## BaCu3As2 (C2/m)
r2SCAN results
per-atom electron population of the occupied Ba(5p) states: 6.0
Ba 5p-band center vs. EF (occupied states): -13.67 eV
per-atom electron population of the occupied Cu(3d) states: 9.8
Cu 3d-band center vs. EF (occupied states): -2.95 eV
per-atom electron population of the occupied As(4s) states: 1.7
As 4s-band center vs. EF (occupied states): -11.03 eV

## tetragonal CeCu₂Sn₂ (P4/nmm)
r2SCAN results
per-atom electron population of the occupied Sn(5s) states: 1.4
Sn 5s-band center vs. EF (occupied states): -7.67 eV
per-atom electron population of the occupied Sn(5p) states: 3.0
Sn 5p-band center vs. EF (occupied states): -2.92 eV

## triclinic C₂H₁₄F₂Fe₂N₂O₁₀S₂ (P1̄)
r²SCAN+U+rVV10 results
per-atom electron population of the occupied F(2p) states: 5.7
VBM-referenced center of mass of the occupied F 2p partial DOS: -5.13 eV

## monoclinic Na₄NiPd₃O₈ (C2/m)
r²SCAN+U results
per-atom electron population of the occupied Ni(3d) states: 8.2
VBM-referenced center of mass of the occupied Ni 3d partial DOS: -3.98 eV
per-atom electron population of the occupied Pd(4d) states: 8.1
VBM-referenced center of mass of the occupied Pd 4d partial DOS: -3.93 eV
per-atom electron population of the occupied O(2p) states: 5.0
VBM-referenced center of mass of the occupied O 2p partial DOS: -4.01 eV

## trigonal Rb₃Zn₂MnF₉ (P3̄m1)
r²SCAN+U results
per-atom electron population of the occupied Rb(4p) states: 6.0
VBM-referenced center of mass of the occupied Rb 4p partial DOS: -9.17 eV
per-atom electron population of the occupied Zn(3d) states: 10
VBM-referenced center of mass of the occupied Zn 3d partial DOS: -4.68 eV
per-atom electron population of the occupied Mn(3d) states: 5.1
VBM-referenced center of mass of the occupied Mn 3d partial DOS: -1.81 eV

## triclinic C₁₆H₁₄N₄O₅ (P1̄)
r²SCAN+rVV10 results
per-atom electron population of the occupied C(2p) states: 2.6
VBM-referenced center of mass of the occupied C 2p partial DOS: -4.93 eV
per-atom electron population of the occupied H(1s) states: 0.7
VBM-referenced center of mass of the occupied H 1s partial DOS: -5.33 eV
per-atom electron population of the occupied O(2p) states: 4.4
VBM-referenced center of mass of the occupied O 2p partial DOS: -3.89 eV

## YTaCo4B4 (P4/mmm)
r2SCAN results
per-atom electron population of the occupied Y(4d) states: 2.1
Y 4d-band center vs. EF (occupied states): -3.02 eV
per-atom electron population of the occupied Ta(5d) states: 3.8
Ta 5d-band center vs. EF (occupied states): -3.61 eV
per-atom electron population of the occupied Co(3d) states: 7.8
Co 3d-band center vs. EF (occupied states): -2.35 eV

## hexagonal ZrReSi (P6̄2m)
r2SCAN results
per-atom electron population of the occupied Zr(4d) states: 3.1
Zr 4d-band center vs. EF (occupied states): -2.55 eV
per-atom electron population of the occupied Re(5d) states: 6.2
Re 5d-band center vs. EF (occupied states): -2.29 eV
per-atom electron population of the occupied Si(3p) states: 2.9
Si 3p-band center vs. EF (occupied states): -3.57 eV

## orthorhombic ScNbAs (Pnma)
r2SCAN results
per-atom electron population of the occupied As(4p) states: 3.8
As 4p-band center vs. EF (occupied states): -3.96 eV

## cubic ScAgZnIn (F4̄3m)
r2SCAN results
per-atom electron population of the occupied In(5s) states: 1.3
In 5s-band center vs. EF (occupied states): -6.76 eV
per-atom electron population of the occupied In(5p) states: 3.1
In 5p-band center vs. EF (occupied states): -3.37 eV

## MgCuIn2 (Cmcm)
r2SCAN results
per-atom electron population of the occupied Cu(3d) states: 9.7
Cu 3d-band center vs. EF (occupied states): -3.59 eV
per-atom electron population of the occupied In(5s) states: 1.2
In 5s-band center vs. EF (occupied states): -5.95 eV
per-atom electron population of the occupied In(5p) states: 2.6
In 5p-band center vs. EF (occupied states): -3.43 eV

## rhombohedral Ag₈AuTe₆ (R3̄)
r²SCAN+rVV10 results
per-atom electron population of the occupied Te(5p) states: 4.5
Te 5p-band center vs. EF (occupied states): -2.89 eV

## CsBaBiI6 (P312)
r²SCAN+rVV10 results
per-atom electron population of the occupied Bi(6p) states: 2.3
per-atom electron population of the occupied I(5p) states: 5.5
VBM-referenced center of mass of the occupied I 5p partial DOS: -0.77 eV

## monoclinic C₇H₂AgI₃O₂ (P2₁/c)
r²SCAN+rVV10 results
per-atom electron population of the occupied O(2p) states: 4.7
VBM-referenced center of mass of the occupied O 2p partial DOS: -4.17 eV
per-atom electron population of the occupied I(5p) states: 4.9
VBM-referenced center of mass of the occupied I 5p partial DOS: -2.19 eV

## cubic YMg₂Zn (F4̄3m)
r2SCAN results
per-atom electron population of the occupied Y(4d) states: 3.2
Y 4d-band center vs. EF (occupied states): -1.78 eV
per-atom electron population of the occupied Zn(3d) states: 10
Zn 3d-band center vs. EF (occupied states): -7.33 eV

## monoclinic SnSbBS₄ (P2₁)
r²SCAN+rVV10 results
per-atom electron population of the occupied B(2p) states: 2.3
per-atom electron population of the occupied S(3p) states: 4.5
VBM-referenced center of mass of the occupied S 3p partial DOS: -2.89 eV